Calculated properties

CrPd₈ (I4/mmm, tetragonal), ↑↓↑↓ spin stacking of (110) planes by r²SCAN (remark: doubtful: it includes the strain energy of another functional's geometry) → energy difference ΔE relative to the ferromagnetically initialised solution 5.74 meV per Cr atom